DFT results

otherwise bare GaN(11-20), reaction H2O(g) + C2H5* → OH* + C2H6(g) (exchange with a surface group; the molecule's H atom bonds to the surface group's C atom, and the rest of the molecule stays on the surface) at a surface Ga atom, a neighbouring N bears H, 1.14 nm² cell / RPBE//r2SCAN+rVV10 (remark: not checked against measurements; the path ends above the lowest product, and the step's own rise may be far lower) / overall barrier (largest rise from any state to a later one, desorption included): 1.40 eV
GaF3(01-12) at its fivefold site, ligand transfer F* + SiCl4 → Cl* + SiFCl3, which hands Cl to a top Ga atom (originally bonded to 5 F; already with 1 Cl in place of as many F), 2.01 nm² cell / ωB97M-V//r2SCAN+rVV10 (remark: r2SCAN+rVV10 missed its lab check on barriers; a higher saddle may lie on the way; other bonds change too; the ligand ends on another atom; the saddle covers only a later part of the step) / overall barrier (largest rise from any state to a later one, desorption included): 0.33 eV